According to r2SCAN, the (100) surface of Ge2Si in C2/m (11.9 Å film, hydrogen-capped) has an ionization energy of 4.5 eV.